Ga₂Al₃InN₆ (Cm)
functional: PBE
E_mix (ref. InGa₅N₆ and InAl₅N₆, both Cm): 2.987 meV/atom

Ga₄AlInN₆ (Cm)
functional: optB86b-vdW
remark: doubtful: it includes the strain energy of another functional's geometry
E_mix (ref. InGa₅N₆ and InAl₅N₆, both Cm): 7.668 meV/atom